Simulation summary

Within PBEsol, V2WMn2 (R-3m) is found to have a D(E) averaged from about 0.2 eV below to about 0.2 eV above E<sub>F</sub> of 0.959 states/eV per atom, a Voigt–Reuss–Hill shear modulus of 115.8 GPa, a Young's modulus (Voigt–Reuss–Hill average) of 303.2 GPa, an elastic constant C<sub>11</sub> of 410.9 GPa, an elastic constant C<sub>12</sub> of 175.9 GPa and an elastic constant C<sub>13</sub> of 200.0 GPa.
Within SevenNet-0 (machine-learned potential), Al<sub>2</sub>Zn<sub>2</sub>MgCa (P-3m1) (remark: without LO-TO splitting) is found to have a maximum zone-center phonon frequency (no LO-TO splitting) of 250 1/cm.
AlKSe<sub>2</sub> (I4/mcm) (+2.4% biaxial strain in the (001) plane) was studied in revTPSS, where its onset energy of strong light absorption (abs. coeff. 10/μm) equals 4.018 eV, its reflectivity R(λ = 589 nm) equals 16.69 %, its real part of the complex refractive index at 589 nm equals 2.382, its extinction coefficient at 589 nm equals 0.000, its real part of the complex refractive index at 193 nm equals 2.016 and its extinction coefficient at 193 nm equals 2.042.
Within AM05, InCu<sub>2</sub> (C2/m) is found to have a formation enthalpy of 0.07 eV atom⁻¹. Measurements on InCu2 (η, P63/mmc) find a formation enthalpy of -24 kJ/mol.
AuAlMn<sub>2</sub> (P4/mmm) (on the lattice of Mn2AlZn) was studied in PBEsol, where its total magnetic moment per atom equals 1.25 Bohr magnetons per atom.
Zn<sub>2</sub>BaO<sub>3</sub> (Immm) was studied in HLE16, where its computed E<sub>gap</sub> equals 3.17 eV.
CdCs<sub>2</sub>AsH (P2<sub>1</sub>/m) was studied in r2SCAN, where its atomic volume equals 34.9 Å³ per atom.
RbAg3S2 (C2/m) was studied in PBEsol (remark: doubtful: the gap is so narrow that the bands may be inverted), where its directionally averaged hole effective mass (harmonic mean) equals 0.734 m_e.
TaCoSi (F-43m) was studied in HSE06, where its computed E<sub>gap</sub> equals 1.84 eV.
NbMoTi6 (P4/mmm) was studied in r2SCAN (remark: doubtful: the cell is unstable against strain in DFT), where its incompressibility equals 136 GPa.
LuSc2ZnN (P4/mmm) was studied in MACE-MPA-0 (machine-learned potential), where its elastic constant C<sub>44</sub> equals 70.55 GPa, its Poisson's ratio (Voigt–Reuss–Hill average) equals 0.235, its polycrystalline longitudinal elastic wave velocity v<sub>l</sub> equals 5.397 km s⁻¹, its transverse wave speed c<sub>T</sub> in a polycrystalline solid equals 3.175 km s⁻¹ and its Debye temperature from elastic constants equals 400.6 K.
CdMg<sub>3</sub>RbP<sub>3</sub> (Pmm2) was studied in r2SCAN, where its incompressibility equals 33 GPa.
Sb7O5F11 (C2) (at 7.5 GPa) was studied in CAM-B3LYP, where its computed E<sub>gap</sub> equals 7.87 eV.
Hf<sub>2</sub>O (P-3m1) was studied in r2SCAN, where its ρ equals 13.62 g/cm³, its nearest-neighbor distance averaged over all atoms equals 2.299 Å, its unit-cell edge length a equals 3.197 Å, its c-axis lattice parameter equals 5.136 Å and its mean distance d<sub>avg</sub> of the 3 nearest atoms from the Hf site equals 2.299 Å.
Ga<sub>5</sub>In<sub>2</sub>N<sub>6</sub>Sb (R3m) was studied in PBEsol, where its D(E) averaged from about 0.4 eV below to about 0.4 eV above E<sub>F</sub> equals 0.097 states/eV per atom.
Within HSE06, Li10SiP2Se12 (P42mc) (+1% uniaxial strain along [100]) is found to have a c-axis lattice parameter of 13.24 Å, a ρ of 3.263 g/cm³, a nearest-neighbor distance averaged over all atoms of 2.353 Å, a d<sub>min</sub>(P–first shell) of 2.190 Å, a distance from P to its farthest first-shell neighbor of 2.218 Å and an average strain perpendicular to the loading direction of -0.324 %.